Calculated properties

At the PBEsol level, the (110) surface of Ti3Pt5 (P4/mmm) (11.7 Å film) shows a surface formation energy of 1.71 J/m^2.
According to r2SCAN, a (101)-oriented surface of Ti2HfSi2 (P4/mbm, tetragonal) (7.5-Å-thick slab) has an average nearest-neighbor distance of 2.541 Å, a slab thickness between the outermost nuclei of 6.758 Å and a minimum distance between any two atoms of 2.380 Å.
According to PBEsol, a (100)-oriented surface of Cu2Ni3Co (Pmn21, orthorhombic) (7.4-Å-thick slab) has a magnetic moment per atom of 0.57 μB per atom.
At the PBEsol level, the (100) surface of SrRhCoAs2 (I-4m2) (7.8 Å film) shows a workfunction of 4.05 eV.
At the r2SCAN level, the Pb_{Al} defect in AlInPSb (P3m1, trigonal) (on 1 of 9 sublattice sites) shows an a-axis lattice constant of 4.298 Å, a cell length c of 7.024 Å, an average of the 4 shortest interatomic distances from the doping site of 2.841 Å and a volume change per atom of 2.161 %.
At the r2SCAN level, Y substituting for Hf in Hf2V3Rh (R-3m) (1 in 8) (remark: doubtful: the average over energy may be far from the value at the Fermi level itself, and can even change the other way) shows a DOS within ~0.4 eV of EF of 0.910 states/eV per atom.
At the LDA level, Si substituting for Ge in La4Ge2As (I-42d) (1 in 8) (remark: doubtful: it includes the strain energy of another functional's geometry) shows a substitutional energy of 0.40 eV.
At the r2SCAN level, the C_{As} defect in CuGeAsTe (R3m, rhombohedral) (on 1 of 7 sublattice sites) shows a DOS within ~0.4 eV of EF of 0.286 states/eV per atom.
According to r2SCAN, the (10-11) surface of LiSnAs (R-3m) (3.6 Å film) has a calculated bandgap of 0.00 eV.
According to optB88-vdW, the (110) surface of Ca5Pd4Ag (P4/mmm) (9.9 Å film) has a workfunction of 3.04 eV.
According to r2SCAN, the neutral Te_{As} defect in CrAsTe (P213, cubic) (24-atom supercell) has a mean radial displacement of the defect's first coordination shell (positive outward) of 0.120 Å and a greatest distance moved by any host atom of 0.181 Å.
According to HSE06, Ta substituting for Ge in LiNbO3-type ZnGeO3 (R3c) (1 in 8) has a calculated maximum gap around the Fermi energy of 3.435 eV and a calculated ε(lowest unoccupied) − ε(highest occupied) of 0.000 eV.
At the optB88-vdW level, Ag2SrBaAsSb (Imm2, orthorhombic) (remark: doubtful: it includes the strain energy of another functional's geometry) shows a formation enthalpy of -0.86 eV/atom.
At the HSE12 level, Al2SiGeO6 (P31m, trigonal) shows a conduction-band effective mass of 0.44 m₀.
According to HLE17, the neutral v_{P} defect in Al4P2AsSb (Amm2, orthorhombic) (48-atom supercell) has a calculated ε(lowest unoccupied) − ε(highest occupied) of 0.505 eV.
According to HSE06, Cd substituting for Nb in monoclinic AlNbO4 (C2/m) (25% Cd) (remark: doubtful) has a calculated maximum gap around the Fermi energy of 2.391 eV.
At the HISS level, the Co_{Te} defect (site 2 of 5) in Ga7Te10 (R32, rhombohedral) (on 1 of 20 sublattice sites) shows a calculated maximum gap around the Fermi energy of 1.041 eV, a calculated ε(lowest unoccupied) − ε(highest occupied) of 1.041 eV, a total spin moment ms of the cell of 1 μB and a maximum spin magnetic moment on a single atom of 1.578 μB.
According to HISS, Hf2Y2N3 (C2/m, monoclinic) has a DOS within ~0.2 eV of EF of 0.244 states/eV per atom.
At the PBEsol level, Cd2Li4Si2SeS5Te2 (P1, triclinic) shows an average bond length from S to its 4 closest atoms of 2.386 Å.
At the r2SCAN level, a 2D sheet of PtLaI shows an E_vac − E_CBM of 3.94 eV.
At the HSE06 level, a (010)-oriented surface of Pb4S3Se (P21/m, monoclinic) (4.2-Å-thick slab) shows a calculated smallest direct gap of 2.513 eV.
At the HSE06 level, a (11-20)-oriented surface of PdLiKCl6 (P312, trigonal) (6.3-Å-thick slab) shows a valence band maximum below the vacuum level of 7.60 eV.
At the r2SCAN level, In substituting for Si (3-fold site) in Yb3Si5 (P31m) (1 in 15) (remark: doubtful) shows a DOS within ~0.4 eV of EF of 3.382 states/eV per atom.
According to r2SCAN, a (10-10)-oriented surface of Al3Ga2PtSc3 (P-62m, hexagonal) (5.8-Å-thick slab) has a workfunction of 3.69 eV.
At the LDA level, a (001)-oriented surface of V (Im-3m, cubic) (5.9-Å-thick slab) shows a workfunction of 4.04 eV. As measured, V (Im-3m) has a work function of 4.11 eV (approximate, photoelectric threshold).
At the PET-MAD-S 1.6 (machine-learned potential) level, the In_{Al} defect (site 3 of 4) in Al4Ga3As2Sb5 (P1, triclinic) (on 1 of 8 sublattice sites) shows a substitutional energy of 0.28 eV.
At the r2SCAN+D3(BJ) level, a (11-20)-oriented surface of GaNaSi (P63/mmc, hexagonal) (4.1-Å-thick slab) shows a valence band maximum below the vacuum level of 3.30 eV.
According to LDA, the Cl_{O} defect (site 2 of 3) in TaCsP2O8 (C2/m, monoclinic) (on 1 of 24 sublattice sites) (remark: doubtful: it includes the strain energy of another functional's geometry) has a substitutional energy of 3.52 eV.
At the HSE06 level, the Mg_{In} defect in InIr2Sc (Fm-3m, cubic) (on 1 of 8 sublattice sites) shows a DOS within ~0.4 eV of EF of 0.105 states/eV per atom.
At the HSE12s level, the (100) surface of Y2Ni2Ga (Immm) (4.1 Å film) shows a workfunction of 3.29 eV.
At the HISS level, Zr3Fe2Si4 (C2/m, monoclinic) shows a DOS within ~0.2 eV of EF of 0.227 states/eV per atom.
At the r2SCAN level, Pd substituting for Rh in CaMg8Rh4 (I4/mmm) (6.25% Pd) shows an a-axis lattice constant of 9.131 Å, a cell length c of 5.766 Å, an average of the 10 shortest interatomic distances from the doping site of 2.798 Å and a volume change per atom of 0.240 %.